Calculated properties

Compound, Space group, System, Method, Remark, Highest zone-center phonon [cm⁻¹]
NbCo₃B₂, P6/mmm, -, hybrid DFT (HSE06), without LO-TO splitting, 738
CaNi₂AlIn, I-4m2, -, MACE-MPA-0 (machine-learned potential), without LO-TO splitting, 223
CoNiCu, P3m1, -, EAM (force field), without LO-TO splitting, 271
Fe₂Co₃Ge, P-3m1, -, SevenNet-l3i5 (machine-learned potential), without LO-TO splitting, 234
Eu₄La₄Sb₃As, Amm2, -, MACE-MPA-0 (machine-learned potential), without LO-TO splitting, 124
HfNb₃O₆, R-3, -, PET-OMat-S (machine-learned potential), without LO-TO splitting, 775
As₃N₅, C2/c, -, DFT (PBEsol), without LO-TO splitting, 1212
Rb₂LiMnH₆, P-3m1, -, DFT (PBEsol), without LO-TO splitting, 1596
Mo4Au, Fmmm, -, EAM (force field), without LO-TO splitting, 275
YGaN₂, R-3m, -, DFT (r2SCAN), without LO-TO splitting, 605
MgCl₂, -, 2D sheet, WC, without LO-TO splitting, 409
BaYCuS2Te, Cmcm, -, PET-OMAD-S (machine-learned potential), without LO-TO splitting, 273
LiTaTe2, P63/mmc, -, SevenNet-0 (machine-learned potential), without LO-TO splitting, 226
Co₆Ge₅Al, Cmmm, -, MACE-MPA-0 (machine-learned potential), without LO-TO splitting, 303
TiNb₂Mo₉, Immm, -, DFT (PBEsol), without LO-TO splitting, 287
Mg2Cd2SSe3, P3m1, -, MACE-MPA-0 (machine-learned potential), without LO-TO splitting, 335
Sr₂Mo₂CP₂, C2/m, -, MACE-MPA-0 (machine-learned potential), without LO-TO splitting, 638
Ti₄Mo₃, Cm, -, EAM (force field), without LO-TO splitting, 310
Y₄CoRh₅Sn₄, Pm, -, PET-OMat-S (machine-learned potential), without LO-TO splitting, 209
Pd4NiCuSn2, Pmmm, -, MACE-MPA-0 (machine-learned potential), without LO-TO splitting, 193
Pb₂ZrTiO₆, Pmm2, -, DFT (PBEsol), without LO-TO splitting, 714
Hf₂TaTiCr₈, P-4m2, -, MACE-MPA-0 (machine-learned potential), without LO-TO splitting, 317
PtHg₄Cu₃, Pmmm, -, DFT (PBEsol), without LO-TO splitting, 159
CoCu4Al7, Cmm2, -, MACE-MPA-0 (machine-learned potential), without LO-TO splitting, 354
TiAlTa₂O₈, P2, -, MACE-MPA-0 (machine-learned potential), without LO-TO splitting, 726
ScNi₄Zn, F-43m, -, DFT (PBEsol), without LO-TO splitting, 395
LaCuZnGe₂, I-4m2, -, vdW-DF-C09, without LO-TO splitting, 246
La3RuGa, Fmmm, -, PET-MAD-S 1.6 (machine-learned potential), without LO-TO splitting, 186
Na₂TlPSe₄, I-42m, -, DFT (PBEsol), without LO-TO splitting, 411
Ir₃AgCu₂Al₂, Pmmm, -, MACE-MPA-0 (machine-learned potential), without LO-TO splitting, 334
PbSnS₃, Cmcm, -, PET-MAD-S 1.6 (machine-learned potential), without LO-TO splitting, 325
Sc2Co3Fe, P63/mmc, -, SevenNet-l3i5 (machine-learned potential), without LO-TO splitting, 272